Calculated properties

We ran r²SCAN on monoclinic intermetallic Ag4Al7 (space group #12) and found that its interband imaginary permittivity ε″ at 0.5 eV is 138, its interband imaginary permittivity ε″ at 0.75 eV is 99, its interband imaginary permittivity ε″ at 1 eV is 71, its interband imaginary permittivity ε″ at 1.25 eV is 57, its interband imaginary permittivity ε″ at 1.5 eV is 49 and its interband imaginary permittivity ε″ at 2 eV is 28.

We ran r2SCAN+U on monoclinic lithium copper iron oxide Li3Cu2FeO6 (space group #12) and found that its formation energy is -1.47 eV atom⁻¹.

When KYbFeO3 (space group Cmcm) is calculated with r2SCAN+U, the electron effective mass along [100] is 4.9 m_0.

We ran r2SCAN+U on monoclinic lithium iron oxide Li6Fe5O12 (space group #5) and found that its electron effective mass at 20° from [10−1] is 3.0 m_0, its electron effective mass along b is 3.9 m_0 and its electron effective mass at 11° from [101] is 4.0 m_0.

We ran r2SCAN+rVV10 on monoclinic cesium scandium neptunium telluride Cs3Sc2NpTe6 (space group #12) and found that its occupied Np 5f band center relative to the valence band maximum is -0.49 eV, its 5s-projected electron count per Te site in the occupied bands is 1.8, its occupied Te 5s band center relative to the valence band maximum is -10.69 eV, its 5p-projected electron count per Te site in the occupied bands is 4.8 and its occupied Te 5p band center relative to the valence band maximum is -2.17 eV.

We ran r²SCAN on rhombohedral calcium ruthenium oxide Ca3RuO6 (space group #148) and found that its bulk modulus K is 115 GPa.

We ran r2SCAN+rVV10 on triclinic C13H18ClNO2 (space group #2) and found that its volume is 8.6 Å^3/atom.

We ran r²SCAN on tetragonal yttrium platinum copper arsenide Y2Pt4CuAs3 (space group #115) and found that its average Bader charge of Y is 1.85 e, its average Bader charge of Pt is -0.89 e, its average Bader charge of Cu is 0.14 e and its average Bader charge of As is -0.09 e.